formula; case; functional; remark; result
amorphous multicomponent oxide with In, Ga and Zn cations in a mole ratio of 4:1:1; "In atom (with a share of the trapped electrons; neighbours O at 2.10, 2.13, 2.30 and 2.34 Å; nearest metal In at 3.08 Å; 1.76 Å from the defect) at an O vacancy (charge 0; the missing O was bonded to 4 In; nearest metals In at 1.8 Å, In at 2.0 Å, In at 2.4 Å, In at 2.7 Å and In at 3.6 Å)"; LAK on r2SCAN geometries; "such values missed their lab check, which had only other elements; a learned potential made the glass; it may ionize in a larger cell; the sign means little, as η is near 1"; "C_Q (e²qQ/h) of ¹¹⁵In 160 MHz; asymmetry parameter of the nuclear quadrupole interaction 0.55"
amorphous multicomponent oxide with In, Ga and Zn cations in a mole ratio of 2:3:1; "In atom (neighbours O at 2.13, 2.16, 2.18, 2.19, 2.26 and 2.26 Å; nearest metal Zn at 2.86 Å; 2.67 Å from the defect) at interstitial H (charge +1; as a hydroxyl; nearest metals Ga at 2.6 Å, Zn at 2.6 Å, In at 2.7 Å, In at 2.7 Å and In at 2.7 Å)"; LAK on r2SCAN geometries; "such values missed their lab check, which had only other elements; a learned potential made the glass; the structure isn't a minimum in HSE06; includes a lasting rearrangement of the glass"; "C_Q (e²qQ/h) of ¹¹⁵In 149 MHz; asymmetry parameter of the nuclear quadrupole interaction 0.54"
amorphous multicomponent oxide with In, Ga and Zn cations in a mole ratio of 2:1:3; In atom (bonded to 5 O at 2.10 to 2.28 Å), defect-free, quenched sample 4; HSE06 on r2SCAN geometries; "such values missed their lab check, which had only other elements; a learned potential made the glass"; C_Q (e²qQ/h) of ¹¹⁵In 269 MHz
amorphous multicomponent oxide with In, Ga and Zn cations in a mole ratio of 5:1:6; In atom (bonded to 6 O at 2.13 to 2.24 Å), defect-free, quenched sample 6; DFT (r2SCAN); "such values missed their lab check, which had only other elements; a learned potential made the glass"; "C_Q (e²qQ/h) of ¹¹⁵In 137 MHz; asymmetry parameter of the nuclear quadrupole interaction 0.14"
amorphous In-Zn-O with In:Zn = 1:3; "In atom (bonded to 5 O; 3.33 Å from the defect) (the higher in coupling of 2 such) at an O vacancy holding two H (charge 0; as two H on metals; the missing O was bonded to 1 In and 3 Zn; nearest metals In at 2.0 Å, Zn at 2.1 Å, Zn at 2.1 Å, Zn at 2.3 Å and In at 3.3 Å)"; LAK on r2SCAN geometries; "such values missed their lab check, which had only other elements; a learned potential made the glass"; C_Q (e²qQ/h) of ¹¹⁵In 308 MHz
amorphous multicomponent oxide with In, Ga and Zn cations in a mole ratio of 4:2:3; "In atom (bonded to 5 O; to 6 O without the defect; 2.52 Å from the defect) at an O vacancy holding two H (charge 0; as two H on metals; the missing O was bonded to 1 In, 1 Ga and 2 Zn; nearest metals Ga at 1.6 Å, Zn at 1.9 Å, In at 2.5 Å, Zn at 2.7 Å and Zn at 3.4 Å)"; LAK on r2SCAN geometries; "such values missed their lab check, which had only other elements; a learned potential made the glass; the sign means little, as η is near 1"; C_Q (e²qQ/h) of ¹¹⁵In 253 MHz
amorphous In-Ga oxide (In:Ga = 3:1); "In atom (bonded to 4 O; 2.73 Å from the defect) at interstitial H (charge +1; as a hydroxyl; nearest metals Ga at 2.4 Å, In at 2.6 Å, In at 2.7 Å, In at 2.9 Å and In at 3.1 Å)"; DFT (r2SCAN); "such values missed their lab check, which had only other elements; a learned potential made the glass"; "C_Q (e²qQ/h) of ¹¹⁵In 221 MHz; asymmetry parameter of the nuclear quadrupole interaction 0.67"
amorphous In-Zn-O with In:Zn = 5:1; "In atom (bonded to 5 O; 2.61 Å from the defect) at interstitial H (charge +1; as a hydroxyl; nearest metals In at 2.6 Å, In at 2.6 Å, In at 2.6 Å, In at 2.8 Å and In at 3.4 Å)"; LAK on r2SCAN geometries; "such values missed their lab check, which had only other elements; a learned potential made the glass"; C_Q (e²qQ/h) of ¹¹⁵In 167 MHz